DFT results

| Formula | Symmetry | Theory | Modulus of rigidity [GPa] | Elastic modulus [GPa] | experiment |
|---|---|---|---|---|---|
| tetragonal TaRu | - | DFT (r2SCAN) | 81 | 220 | Young's modulus = 250 GPa (L1_0) |
| monoclinic Hf2ZrO | Cc | DFT (r2SCAN) | 77 | 198 | - |
| tetragonal Ti2ZnBi | I4/mmm | DFT (r2SCAN) | 17 | 46 | - |
| LiMg4RhF12 | I41md | DFT (r2SCAN) | 42 | 108 | - |
| CaAuSb | P63mc | DFT (r2SCAN) | 29 | 73 | - |
| monoclinic GeAs (germanium arsenide) | C2/m | DFT (r2SCAN) | 17 | 41 | - |
| trigonal AlNbTe2 | P-3m1 | DFT (PBEsol) | 43 | 102 | - |
| orthorhombic NaCaIr2O6 | Pmmn | DFT (r2SCAN) | 64 | 165 | - |
| trigonal Co3Zn4 | P-3m1 | DFT (r2SCAN) | 63 | 162 | - |
| cubic MgPd2Al | Fm-3m | DFT (r2SCAN) | 46 | 125 | - |
| Ba4GeTe2 | I-42d | r²SCAN+rVV10 | 18 | 45 | - |
| Hf4N5 | C2/m | DFT (r2SCAN) | 157 | 379 | - |
| YB3O6 | P-1 | r²SCAN+rVV10 | 61 | 157 | - |
| La3NdO6 | Ia-3 | DFT (r2SCAN) | 45 | 119 | - |
| orthorhombic Be3SiPS2Cl3 | C222 | r²SCAN+rVV10 | 25 | 61 | - |
| Ni3Be2 | P4/mmm | DFT (PBEsol) | 112 | 285 | - |